Calculated properties

diamond (C), C–C complex (Cᵢ–Cᵢ), charge +1, spin 1/2, about C2h symmetry, nucleus: C with 4 C at 1.52 to 1.65 Å, 2.44 Å from the atom with the most spin, mean of 2 alike by hybrid DFT (HSE06) → ¹³C hyperfine tensor eigenvalue with the smallest absolute value 7.17 MHz, A(¹³C) principal value (second largest in magnitude) 7.64 MHz, ¹³C hyperfine principal value Azz (largest in magnitude) 12.9 MHz, core contribution to A_iso(¹³C) -0.58 MHz
a-In-Ga-O (cation ratio In:Ga = 1:5), Ga atom (bonded to 4 O; 3.95 Å from the defect) at an O vacancy holding two H (charge 0; as two H on metals; the missing O was bonded to 1 In and 3 Ga; nearest metals Ga at 2.1 Å, Ga at 2.1 Å, In at 2.3 Å, Ga at 2.8 Å and In at 3.5 Å) by LAK on r2SCAN geometries (remark: such values missed their lab check; a learned potential made the glass) → ⁷¹Ga NMR quadrupolar coupling parameter C_Q -18.8 MHz
gas-phase dissociative electron attachment e⁻ + AlH3(NCMe) → AlH2(NCMe)⁻ + H, NCMe: acetonitrile by ωB97M-V//ωB97X-D3(BJ) (remark: not checked against measurements) → thermochemical onset at 0 K 2.70 eV
hydrogenated amorphous silicon nitride (SiN:H) with 20% H (modelled as Si44N62H26), one He atom, at one cell's bottleneck, in a ring of 8 Si and 8 N atoms, centred 1.79 Å from the nearest atom of the undisturbed glass, closest contact He to H 1.99 Å, at the transition state by r2SCAN+rVV10 (remark: the glass is a bond-switching model) → net atomic charge on He (Bader) -0.04 e, maximum atomic displacement of the glass 0.34 angstrom, strain energy E_strain of the host glass 0.14 eV
alpha-Al₂O₃ (R3̄c, no. 167), C–O complex (C_{Al}–Oᵢ), charge -3, atom: C with 2 O at 1.25 to 1.28 Å and 1 Al at 1.86 Å, part of the defect by HSE06 ΔSCF on r2SCAN geometries (remark: such values missed their lab check) → ΔEB(C 1s) relative to C_Al (q = +1) -6.24 eV
Ru(0001) surface with a 1/4 ML p(2×2) oxygen adlayer in hcp hollow sites, F atom (in a molecule with no bond to the surface; bonded to Cl; F-Cl 1.70 Å) of intact adsorbed ClF3, surface coverage 0.99 nm⁻² by PBEsol ΔSCF on r2SCAN+rVV10 geometries (remark: its lab check passed, but had no case like this; partly dissociated, with a bond stretched by over 18%; at best metastable, as a reacted form is lower; a charge-transfer final state, so the main line may lie higher) → F 1s core-level binding energy relative to EF (calibrated against one experimental peak) 683.17 eV
amorphous SiCN:H with a hydrogen content of 21 at.% (simulation cell Si₄₆N₃₂C₂₆H₂₈), one N2 molecule, closest guest–host pair N···H at 1.93 Å, in one cell's bottleneck centred 1.21 Å from the nearest atom of the glass without the guest by rev-vdW-DF2 on r2SCAN+rVV10 geometries (remark: not checked against measurements; the glass is a bond-switching model; for the intact gas, which may also react with the glass; the gas only turns or shifts at the saddle; the gas is partly an ion, which semilocal DFT favours) → gas permeation barrier, taken as the maximum insertion energy along the easiest path through the glass with respect to the free gas 4.29 eV, activation energy for diffusion, from the most stable site to the top of the easiest path through the glass 4.67 eV
amorphous InGaZnO₄, Zn atom (bonded to 4 O; 3.09 Å from the defect) at interstitial H (charge -1; as a hydroxyl; nearest metals Ga at 2.4 Å, Ga at 2.4 Å, Zn at 2.6 Å, Zn at 3.1 Å and Zn at 3.1 Å) by LAK on r2SCAN geometries (remark: such values missed their lab check; a learned potential made the glass; metals trap two of the electrons, and in HSE06 such forms are almost never as stable as charge +1; includes a lasting rearrangement of the glass) → QCC C_Q for Zn-67 -8.8 MHz
polar o-ZrO₂ co-doped on the cation sublattice with Y (6.25%) and Nb (6.25%), 0% biaxial strain relative to the polar phase's (001) plane, lowest-energy orientation for this phase, one Zr₂₈Y₂Nb₂O₆₄ SQS cell by HSE06 on r2SCAN+rVV10 geometries (remark: not checked against measurements) → ΔE_HOMO relative to the polar Pca2_1 film, aligned at the anions 0.00 eV, conduction-band-minimum shift from the polar Pca21 film's value, anion-aligned 0.00 eV
amorphous In-Ga-Zn oxide (In:Ga:Zn = 2:1:2), In atom (bonded to 6 O; to 5 O without the defect; 3.87 Å from the defect) at interstitial H (charge -1; as H on metal; nearest metals Zn at 1.6 Å, In at 2.1 Å, Zn at 2.5 Å, Ga at 2.5 Å and Zn at 3.2 Å) by DFT (r2SCAN) (remark: such values missed their lab check, which had only other elements; a learned potential made the glass; usually not the lowest form at this charge; includes a lasting rearrangement of the glass) → C_Q(¹¹⁵In) 163 MHz, ηQ 0.66
Os₂Al₃ (I4/mmm, no. 139), interstitial Al by PBEsol + transition-state theory with r2SCAN vibrations (remark: the same calculation in r2SCAN missed its lab check on diffusion in compounds; a lower path may exist; uses lower magnetic states in which it wasn't relaxed) → log10 of the defect diffusion coefficient along the c axis in cm²/s at 300 °C -19.0
β-Ga₂O₃ (C2/m, no. 12), substitutional Er on the Ga site, 4i Wyckoff site, 6 O neighbours, mean distance 2.00 Å by DFT (r2SCAN) → nearest-neighbour distance dNN of Er (neighbour: O), charge 0 2.13 angstrom, magnitude of the Er displacement from its lattice site for defect charge 0 0.15 angstrom
the gas-phase dissociation BH2Br⁺ → BHBr + H⁺ by ωB97M-V//ωB97X-D3(BJ) (remark: not checked against measurements) → dissociation energy at 0 K 7.24 eV
the reaction AlH(CH3)2I* → Al(CH3)2I* + H* on Al-terminated Al3Ta(110) by r2SCAN+rVV10//rev-vdW-DF2 (remark: the same calculation in rev-vdW-DF2 missed its lab check; the saddle is mainly another motion than the bond's breaking) → ETS − EIS, with the adsorbed reactant as initial state 0.39 eV
electron-attachment-induced cleavage of vapor-phase OsOCl into neutral OsCl and the atomic oxygen anion by B2GP-PLYP-D3(BJ)//ωB97X-D3(BJ) (remark: not checked against measurements) → thermochemical onset at 0 K 4.88 eV
3C-SiC (F4̄3m, no. 216), N–vacancy complex (N_{C}–V_{C}), 3C polytype, charge 0, spin 1/2, about Cs symmetry, nucleus: Si with 4 C at 1.88 to 1.89 Å, 3.06 Å from the atom with the most spin, mean of 2 alike by DD-PBE0 on HSE06 geometries (remark: the isotropic part lacks core polarization) → isotropic HFCC of ²⁹Si -16.6 MHz, ²⁹Si anisotropic HFCC A_aniso (A∥ = A_iso + 2A_aniso) -2.33 MHz